Simulation summary

MACE-MPA-0 (machine-learned potential) run on Hf4O [#221] finished: cell volume per atom = 18.0 Å³ per atom
DFT-HSE06 run on TaNb3V4Al4 [#25], (001)-plane biaxial strain: +1% finished: cell volume per atom = 15.5 Å³ per atom
r2SCAN+D4 run on Cs3K2AgSb2 [R-3m] finished: cell volume per atom = 41.3 Å³ per atom
MACE-MPA-0 (machine-learned potential) run on In4NAs3 [#156], under an applied pressure of 3 GPa finished: cell volume per atom = 24.8 Å³ per atom